Computed values

gas-phase dissociative electron attachment e⁻ + GeF4(py) → GeF3(py)⁻ (as loosely held pieces) + F, py: pyridine
functional: ωB97M-V//ωB97X-D3(BJ)
remark: not checked against measurements
thermochemical threshold energy at 0 K: 1.72 eV

pristine (001) facet of C54-type TiSi2, N atom (bonded to 2 Si and 2 Ti of the surface) of reacted NO (split into N (on Si and Ti) and O (on Si and Ti)), 0.64 nm⁻² coverage
functional: r2SCAN ΔSCF on r2SCAN+rVV10 geometries
remark: not checked against measurements; the thin slab distorts; the surface is metastable, as it has a lower form; other products may be lower
core-level N 1s binding-energy shift (relative to N bonded to 3 H in gaseous NH3, after adding the adsorbate-free surface's work function): -4.96 eV
initial-state part of the N 1s shift (relative to N bonded to 3 H in gaseous NH3, after adding the adsorbate-free surface's work function): 0.18 eV
final-state (screening) part of the N 1s shift (relative to N bonded to 3 H in gaseous NH3, after adding the adsorbate-free surface's work function): -5.14 eV

bare β-Ga2O3(010), surface Ga atom (bonded to 3 O, and to O of the adsorbate; 0.1 Å below the adsorbate-free surface's top heavy atom) beside reacted hexafluoroacetylacetone (enol) (split into C5HF6O2 (on Ga and O) and H (on O)), coverage 0.73 per nm²
functional: r2SCAN on r2SCAN+rVV10 geometries
remark: the surface is metastable, as it has a lower form; other products may be lower
Bader charge of Ga (ground state): 1.93 e
Bader charge of Ga (with the core hole, counting its charge): 2.33 e

Fe at the bcc Mo Σ5 (310)[001] symmetric tilt GB, energetically preferred site, 0.78 nm² of boundary area per solute atom
functional: DFT-r2SCAN
shortest Fe-Mo distance from the solute: 2.50 Å
Bader charge of the Fe solute: -0.10 e
Hirshfeld magnetic moment of the Fe solute: 2.67 μB
Voronoi volume of the Fe solute: 15.9 Å³

gas-phase dissociative electron attachment e⁻ + MoCp(NH2) → MoCp⁻ + NH2
functional: ωB97M-V//ωB97X-D3(BJ)
remark: not checked against measurements
thermochemical threshold energy at 0 K: 3.30 eV

O(2×2)/Ru(0001) surface with hcp-site O at 1/4 ML coverage, N atom (in N2; bonded to N, and to Ru of the surface) of reacted N2O (split into N2 (on Ru) and O (on Ru)), 0.99 nm⁻² coverage
functional: PBEsol ΔSCF on r2SCAN+rVV10 geometries
remark: other products may be lower
core-level N 1s binding energy (from the Fermi level, calibrated to one measured line): 400.28 eV

an isolated pair of neutral Be and F atoms, lowest electronic state found, head-on collision, by centre-of-mass energy
functional: scalar-relativistic r2SCAN
remark: not checked against measurements
distance of closest approach (at 1 eV): 0.960 Å
distance of closest approach (at 3 eV): 0.928 Å
distance of closest approach (at 10 eV): 0.848 Å
distance of closest approach (at 30 eV): 0.723 Å
distance of closest approach (at 100 eV): 0.536 Å
distance of closest approach (at 300 eV): 0.3343 Å

Si3N4 (amorphous, 4.3 NH2 + 4.3 NH per nm²), surface Si atom (bonded to 4 N; 3.6 Å below the adsorbate-free surface's top heavy atom) beside intact adsorbed Zr(NMe2)4, 0.86 nm⁻² coverage
functional: r2SCAN on r2SCAN+rVV10 geometries
remark: one small patch, and a learned potential made the glass; the surface is metastable, as it has a lower form; partly dissociated, with a bond stretched by over 18%; a bond of the surface opens
Bader charge of Si (ground state): 3.06 e
Bader charge of Si (with the core hole, counting its charge): 2.98 e

La-doped layered hexagonal GaN (16.7% of cation sites, layers held flat), wz (0001) in-plane lattice, ε_∥ = -3%, 1 SQS, Ga40La8N48
functional: r2SCAN+rVV10
effective coordination number of Ga: 3.3
mean bond length of Ga: 1.897 Å
effective coordination number of La: 4.0
mean bond length of La: 2.393 Å
effective coordination number of N: 2.8
mean bond length of N: 1.904 Å

substitutional Hf impurity at a lattice site 4.7 Å beneath the (111) surface of Al
functional: BEEF-vdW on rescaled rev-vdW-DF2 geometries
remark: the same calculation in rev-vdW-DF2 missed its lab check on pure metals
substitution energy (Hf taken from solid Hf, Al returned to solid Al): -1.08 eV

amorphous Hf2Si2O5N2, reaction Si-N + NH3 → Si-NH2 + H-N of one molecule with one Si-N bond, at one 1.7 Å bond picked as typical, with the attacked Si bonded to 2 O and 2 N, and the leaving N to 3 Si at angles of 122° and 123° to the bond
functional: r2SCAN on r2SCAN+rVV10 geometries
remark: the same calculation in r2SCAN+rVV10 missed its lab check on reaction energies; a learned potential made the glass; other bonds change too; the search is unsure in glasses with a metal; the attacked bond doesn't fully break
reaction energy (from the free gas and the empty glass, negative if favourable): 1.15 eV

Cu (111), bare, reaction thiophene → C4H4S* (with its ring open), 10 Pa gas pressure, 0.88 nm² cell
functional: transition-state theory on rev-vdW-DF2//r2SCAN+rVV10
remark: this method missed its lab check on sticking probabilities
Arrhenius activation energy of the reaction from the adsorbed state (250 °C): 0.73 eV
log10 of the rate constant of the reaction from the adsorbed state in s⁻¹ (250 °C): 4.6
log10 of the reverse rate constant in s⁻¹ (250 °C): 8.1
log10 of the forward rate per site in s⁻¹, ignoring the reverse reaction (250 °C): -2.1

zinc- and tin-codoped wurtzite AlN, with 12.5% and 12.5% of cation sites occupied, respectively, 0 GPa, Al36Zn6Sn6N48 quasirandom supercell, single configuration
functional: DFT-HSE06
remark: the same calculation in r2SCAN+rVV10 missed its lab check
electromechanical coupling kt²: 6.2 %

aqueous [Zn(H2PO4)2(H2O)3], trigonal bipyramidal, singlet, ligand bound by 2 phosphoryl O, protonated at phosphoryl O ×4; ligand, in any protonation state: phosphate
functional: ωB97M-V/SMD//B3LYP-D4 with no outer waters
Wiberg bond order from Zn to the ligand's phosphoryl O: 0.16
lowest Wiberg bond order from Zn to water: 0.11
highest Wiberg bond order from Zn to water: 0.13

a-HfO2 (6.7 OH/nm²), methoxo(methyl)bis(methylcyclopentadienyl)hafnium adsorbed on a full inhibitor layer of aniline (bound by aniline + OH* → C6H6N* + H2O; 4.2 per nm²), less one molecule per cell,, A = 1.19 nm² per cell
functional: transition-state theory on ωB97M-V//r2SCAN+rVV10
remark: not checked against measurements; one patch of a glass that a learned potential made; with estimated vibrations
Arrhenius activation energy of molecular desorption (250 °C): 1.00 eV
log10 of the rate constant of molecular desorption in s⁻¹ (150 °C): 6.8
log10 of the rate constant of molecular desorption in s⁻¹ (250 °C): 9.1
log10 of the rate constant of molecular desorption in s⁻¹ (350 °C): 10.6

amorphous In-Ga-Zn oxide (In:Ga:Zn = 10:1:1), metal with a share of the trapped electrons at an O vacancy (charge 0)
functional: HSE06 ΔSCF on r2SCAN geometries
remark: not checked against measurements; a learned potential made the glass; most sites may ionize in a larger cell; some sites include a lasting rearrangement of the glass
core-level In 3d binding-energy shift (relative to its element's mean in the defect-free film, mean over the 9 sites where it's bonded to 5 O): -0.36 eV

diamond cubic Si (Fd-3m), Rh interstitial, charge 0, spin 1/2, about C2v symmetry, nucleus: Si with 4 Si at 2.36 to 2.39 Å and 1 Rh at 2.73 Å, 2.73 Å from the atom with the most spin, mean of 4 alike
functional: DFT-HSE06
remark: sensitive to the k-mesh
net spin on the atom (in its Voronoi cell): 0.015 electrons
net s spin on the atom (in its PAW sphere): 0.001 electrons
net d spin on the atom (in its PAW sphere): 0.004 electrons

amorphous In-Ga-Zn oxide (In:Ga:Zn = 3:1:2), Zn atom (bonded to 4 O at 1.97 to 2.06 Å), defect-free, quenched sample 5
functional: LAK on r2SCAN geometries
remark: such values missed their lab check; a learned potential made the glass; the sign means little, as η is near 1
quadrupole coupling C_Q of ⁶⁷Zn: 15.6 MHz

a-InGaZnO4 with 6.9 OH/nm², reaction O-Ti(NMe2)3* + H2O → O-Ti(NMe2)2(OH)* + HNMe2 (co-reactant's ligand exchange; following O-H* + Ti(NMe2)4 → O-Ti(NMe2)3* + HNMe2; the grafted Ti is bonded to two O of the surface), A = 1.16 nm² per surface cell
functional: transition-state theory on r2SCAN+rVV10
remark: this method missed its lab check on barriers; a higher saddle may lie on the way; one patch of a glass that a learned potential made; the products lie above the transition state
log10 of the rate of crossing the barrier in s⁻¹ (from the gas at 1 Torr, per free site, 200 °C): 4.6
log10 of the rate of crossing the barrier in s⁻¹ (from the gas at 1 Torr, per free site, 300 °C): 4.0
log10 of the rate of crossing the barrier in s⁻¹ (from the gas at 1 Torr, per free site, 400 °C): 3.7
log10 of the rate constant of crossing the barrier in s⁻¹ (from the adsorbed state, 100 °C): 3.4
log10 of the rate constant of crossing the barrier in s⁻¹ (from the adsorbed state, 200 °C): 5.3
log10 of the rate constant of crossing the barrier in s⁻¹ (from the adsorbed state, 300 °C): 6.5

Hdmap adsorbed on Ni/Si-terminated NiSi(010) (axes b < a < c), Hdmap: 1-dimethylamino-2-propanol
functional: rev-vdW-DF2
remark: this method missed its lab check on binding energies
harmonic free energy of adsorption at 10 Pa (200 °C): 0.09 eV
harmonic free energy of adsorption at 10 Pa (300 °C): 0.38 eV
harmonic free energy of adsorption at 10 Pa (400 °C): 0.68 eV

SnO2 (P42/mnm) with Sb on 6.25% of the Sn sites (1.7×10²¹ cm⁻³), periodic array of neutral dopants, at the undoped r2SCAN lattice, no spin-orbit coupling
functional: DFT-r2SCAN
remark: not checked against measurements
number of free electrons per dopant: 1

free-standing (011) slab of polar orthorhombic (Pca21) Hf0.5Zr0.5O2 with 12 cation layers, spontaneous polarization along c, Hf/Zr/Hf/Zr plane sequence, 3 H2O/37 Å² adsorbed on each face, 1 H⁺/37 Å² shifted from the + face to the − face
functional: LDA on r2SCAN+rVV10 geometries
remark: not checked against measurements; some molecules are loosely bound and turn easily; sensitive to the arrangement of H
vacuum level at the polarization's positive face minus that at its negative face: -0.10 eV

gaseous Co(MeCp)(CO), name: carbonyl(methylcyclopentadienyl)cobalt
functional: ωB97M-V//ωB97X-D3(BJ)
remark: not checked against measurements; spin-contaminated
adiabatic electron affinity: 0.80 eV
anion vertical detachment energy: 1.32 eV

diffusion of the interstitial O along the Σ5 (310)[001] symmetric tilt grain boundary in CsCl-type RuAl
functional: RPBE
remark: not checked against measurements
migration barrier (along [001]): 0.62 eV
migration barrier (along [1-30]): 2.50 eV
migration barrier in the easiest direction minus the bulk's: -0.64 eV
migration barrier in the easiest direction minus the bulk's, plus the segregation energy: -2.38 eV

(Sc + Cl)-doped rutile TiO2 (8-f.u. cell, 2 Ti replaced with Sc, 2 O replaced with Cl), lowest arrangement found, stress-free, space group Imma, the ideal rutile cell's axes a ≤ b, single domain at 0 K and fixed strain
functional: DFT-PBEsol
remark: the same calculation in r2SCAN+rVV10 missed its lab check; a very soft mode makes the permittivity uncertain along one axis; functionals disagree over twofold along one direction; its symmetry isn't settled; undoped rutile TiO2 comes out much too soft
lowest principal static permittivity: 60.4
middle principal static permittivity: 256
highest principal static permittivity: 1520

gas-phase reaction GeH3(NMe2) → GeH4 + MeN=CH2
functional: CCSD(T)//PBE0-D3(BJ)
remark: not checked against measurements
reaction enthalpy at 298 K: 86.2 kJ/mol

silanol-terminated SiO2 (α-cristobalite, (101) face) with 4.9 single ≡Si–OH sites per nm², C atom (in C12H15HfO; bonded to H, 2 C and Hf; one of 8 alike) of the adsorbed product of the step O-Hf(MeCp)2(OMe)* + H2O → O-Hf(MeCp)2(OH)* + MeOH (earlier: Hf(MeCp)2Me(OMe) binds at O-H and loses Me as CH4), 0.61 nm⁻² coverage
functional: PBEsol ΔSCF on r2SCAN+rVV10 geometries
remark: not checked against measurements; the product may have lower forms
core-level C 1s binding-energy shift (relative to C bonded to H, 2 C and Hf in gaseous Hf(MeCp)2Me(OMe), 1.42, 1.42 and 2.50 Å from its heavy neighbours): 0.42 eV

polar o-Hf0.5Zr0.5O2 with 6.25% of the cations replaced by Y and 1.56% of the O sites left vacant as compensation, (001)-oriented film at +2% epitaxial strain, biaxial, one Hf15Zr15Y2O63 special quasirandom structure, uniform switching through the t-phase
functional: HSE06 on r2SCAN+rVV10 geometries
remark: not checked against measurements; the tetragonal structure is no minimum here, so the path may pass by others
switching barrier: 39.3 meV per formula unit

CHCHO adsorbed on Co(0001)
functional: rev-vdW-DF2
shortest bond from adsorbate C to surface Co: 1.94 Å
shortest bond from adsorbate O to surface Co: 1.98 Å
longest C-H bond length within the adsorbate: 1.11 Å
C-C bond length within the adsorbate: 1.42 Å
C-O bond length within the adsorbate: 1.36 Å

the reaction SiH3CH2CHCH2* → SiH2CH2CHCH2* + H* on Si-terminated IrSi(011) (axes b < a < c)
functional: harmonic transition-state theory on r2SCAN+rVV10//rev-vdW-DF2
remark: the same calculation in rev-vdW-DF2 missed its lab check on barriers; it probably has a faster way to split
log10 of the backward rate constant in s⁻¹ (300 °C, per site at unit coverages): -6.0
log10 of the reaction probability per collision from the gas (300 °C): 0.0

one Sc atom filling a single Mo vacancy 1.1 Å beneath the Si-terminated (112) facet of tetragonal-phase MoSi2
functional: RPBE on rescaled rev-vdW-DF2 geometries
remark: the same calculation in rev-vdW-DF2 missed its lab check on pure metals
substitution energy (Sc taken from solid Sc, Mo returned to solid Mo): 0.61 eV
segregation energy (from the like site 5.0 Å deep, negative if this site is favored): -0.89 eV

AlBrCl3 adsorbed on the Al/Sc-terminated Al3Sc(111) surface
functional: RPBE//rev-vdW-DF2
remark: the same calculation in rev-vdW-DF2 missed its lab check
formation energy (against Al(s), HBr(g), HCl(g) and H2(g)): -4.70 eV